Q: What does r2SCAN+rVV10 give for HfCl₄ on α-quartz SiO₂(0001) with 9.7 F per nm² (molecular adsorbate, areal density 0.70 nm⁻²)?
A: The deformation energy of the surface is 0.05 eV, the deformation energy of the adsorbate is 0.12 eV, the interaction energy of the deformed adsorbate and surface is -0.64 eV, the nonlocal dispersion term of the adsorption energy is -0.31 eV, the zero-point energy change on adsorption is 0.01 eV and the highest harmonic wavenumber of the adsorbate is 393 cm-1.

Q: What does r2SCAN+rVV10 give for benzene adsorbed on Si(100)-(2×1), with one OH and one H on each dimer, and every OH on the same side of the row (molecular adsorbate, areal density 0.85 nm⁻²)?
A: The deformation energy of the surface is 0.05 eV, the deformation energy of the adsorbate is 0.00 eV, the interaction energy of the deformed adsorbate and surface is -0.46 eV and the nonlocal dispersion term of the adsorption energy is -0.21 eV.

Q: What does r2SCAN+rVV10 give for BCl₃/fluorinated m-HfO₂(-111) (18.3 F nm⁻²) (molecular adsorbate, areal density 0.76 nm⁻²) (remark: the surface is metastable, as it has a lower form)?
A: The deformation energy of the surface is 0.03 eV, the deformation energy of the adsorbate is 0.01 eV, the interaction energy of the deformed adsorbate and surface is -0.48 eV, the nonlocal dispersion term of the adsorption energy is -0.31 eV, the zero-point energy change on adsorption is 0.01 eV and the highest harmonic wavenumber of the adsorbate is 972 cm-1.